DFT results

Q: What does HSE06 give for orthorhombic CsKZnSiTe₄ (space group I222)?
A: The mean distance from K to its 10 nearest neighbours is 3.772 Å.